Calculated properties

ordered Sn0.125Si0.375Ge0.5 (Cm), Al-on-Si substitution (site 1 of 3), 1 in every 12 substituted
functional: PBEsol
energy of substitution: 0.25 eV

In3Ga2AlP6 (P1), Hg-on-In substitution (site 1 of 2), 1 in every 9 substituted
functional: RPBE+D3
remark: doubtful: it includes the strain energy of another functional's geometry
energy of substitution: 1.64 eV